compound & system & method & remark & 0 K thermochemical threshold energy [eV] \\
\hline
gas-phase dissociative electron attachment e⁻ + Hf(MeCp)2Me → Hf(MeCp)Me⁻ + MeCp & - & PBE0-D3(BJ)//ωB97X-D3(BJ) & not checked against measurements & 4.27 \\
the gas-phase dissociative ionization e⁻ + Al(NH3) → Al⁺ + NH3 + 2 e⁻ & - & PBE0-D3(BJ)//ωB97X-D3(BJ) & not checked against measurements; a structure keeps a stray imaginary mode & 6.66 \\
gas-phase dissociative ionization e⁻ + SnF4(NMe3) → SnF3(NMe3) + F⁺ + 2 e⁻ & - & B2GP-PLYP-D3(BJ)//ωB97X-D3(BJ) & not checked against measurements & 22.15 \\
the gas-phase dissociative electron attachment e⁻ + GeH2Cl2 → GeHCl2 + H⁻ & - & PBE0-D3(BJ)//ωB97X-D3(BJ) & not checked against measurements & 2.68 \\
gas-phase dissociative electron attachment e⁻ + SiCl2(SMe2) → SiCl(SMe2) + Cl⁻ & - & CCSD(T)//ωB97X-D3(BJ) & not checked against measurements & 0.73 \\
gas-phase dissociative ionization e⁻ + PHMe → PMe⁺ + H + 2 e⁻ & - & B2GP-PLYP-D3(BJ)//ωB97X-D3(BJ) & not checked against measurements & 11.93 \\
gas-phase dissociative ionization e⁻ + SnMe2(OH)2 → SnMe(OH)2 + CH3⁺ + 2 e⁻ & - & PBE0-D3(BJ)//ωB97X-D3(BJ) & not checked against measurements & 12.78 \\
gas-phase dissociative electron attachment e⁻ + SeCl(NEtMe) → SeCl⁻ + NEtMe & - & ωB97M-V//ωB97X-D3(BJ) & not checked against measurements & -0.12 \\
gas-phase dissociative ionization e⁻ + GaMe3(C2H4) → GaMe2(C2H4) + CH3⁺ + 2 e⁻ & - & CCSD(T)//ωB97X-D3(BJ) & not checked against measurements & 12.59 \\
gas-phase dissociative electron attachment e⁻ + BHMe → BMe + H⁻ & - & B2GP-PLYP-D3(BJ)//ωB97X-D3(BJ) & not checked against measurements & 2.70 \\
the gas-phase dissociative electron attachment e⁻ + AlMe2(SiMe3) → AlMe2⁻ + SiMe3 & - & CCSD(T)//ωB97X-D3(BJ) & not checked against measurements & 2.01 \\
gas-phase ion-pair dissociation e⁻ + ReO2Br → ReOBr⁺ + O⁻ + e⁻ & - & B2GP-PLYP-D3(BJ)//ωB97X-D3(BJ) & not checked against measurements & 14.55 \\
gas-phase dissociative ionization e⁻ + AlMe2(OSiH3) → AlMe(OSiH3)⁺ + CH3 + 2 e⁻ & - & CCSD(T)//ωB97X-D3(BJ) & not checked against measurements & 10.07 \\
process CH3CCl3(g) + e⁻ → CCl3CH2⁺(g, rearranged) + H(g) + 2e⁻ & parent molecule: 1,1,1-trichloroethane & ωB97M-V//ωB97X-D3(BJ) & - & 11.93 \\
gas-phase dissociative electron attachment e⁻ + Si(CH2SiMe3)(OMe)3 → Si(CH2SiMe3)(OMe)2 + OCH3⁻ & - & PBE0-D3(BJ)//ωB97X-D3(BJ) & not checked against measurements & 3.54 \\
gas-phase ion-pair formation e⁻ + GeEtCl3 → GeEtCl2⁺ + Cl⁻ + e⁻ & - & ωB97M-V//ωB97X-D3(BJ) & not checked against measurements & 7.95 \\
OAc⁻ formation from Cu(OAc)2 by gas-phase DEA with loss of neutral Cu(OAc) & - & B2GP-PLYP-D3(BJ)//ωB97X-D3(BJ) & not checked against measurements & -0.14 \\
the gas-phase dissociative electron attachment e⁻ + RuH2(PF3)3 → RuH(PF3)3 + H⁻ & - & PBE0-D3(BJ)//ωB97X-D3(BJ) & not checked against measurements & 2.42 \\
gas-phase dissociative electron attachment e⁻ + GaMe2(CH2tBu) → GaMe(CH2tBu) + CH3⁻ & - & B2GP-PLYP-D3(BJ)//ωB97X-D3(BJ) & not checked against measurements & 3.20 \\
gas-phase ion-pair formation e⁻ + Cu(OH)(Me-amd) → Cu(OH)⁻ + Me-amd⁺ (rearranged) + e⁻ & Me-amd: N,N'-dimethylacetamidinato & ωB97M-V//ωB97X-D3(BJ) & not checked against measurements & 9.94 \\
Cl⁺ fragment ion production via e⁻ + RuFCl → RuF + Cl⁺ + 2e⁻ in the gas phase & - & ωB97M-V//ωB97X-D3(BJ) & not checked against measurements & 17.10 \\
the gas-phase dissociative electron attachment e⁻ + TeH(SMe) → Te(SMe)⁻ + H & - & r2SCAN-D4//ωB97X-D3(BJ) & not checked against measurements & 0.62 \\
gas-phase dissociative ionization e⁻ + Mo(O)Et → MoEt + O⁺ + 2 e⁻ & - & CCSD(T)//ωB97X-D3(BJ) & not checked against measurements; a large triples correction & 19.72 \\
the gas-phase ion-pair formation e⁻ + Nb(NtBu)(OH)2 → Nb(OH)2⁻ + NtBu⁺ (rearranged) + e⁻ & - & PBE0-D3(BJ)//ωB97X-D3(BJ) & not checked against measurements & 10.66 \\